| crystal | space group | system | observed | functional | remark | result |
|---|---|---|---|---|---|---|
| cubic copper silicide (Cu3Si) | Pm-3m, no. 221 | (111) surface plane, 10.4 Å thick film | - | WC | doubtful | density of states within about 0.2 eV of the Fermi level 0.358 states/eV per atom |
| Ti3Sn | Pm-3m | Mg substituting for Ti, 1 in 24 | - | DFT-PBEsol | - | density of states within about 0.4 eV of the Fermi level 1.385 states/eV per atom |
| hexagonal ZnIn2S4 | P63mc, no. 186 | 2D sheet, layer number N = 1 | - | rev-vdW-DF2 | - | cleavage energy 0.5 J/m2 |
| tetragonal gallium antimonide (GaSb) | I-4m2, no. 119 | (100) surface plane, 13.6 Å thick film | GaSb (F-43m): work function = 4 eV (single crystal, (100) face, p-type) | HSEsol | - | work function 4.4 eV |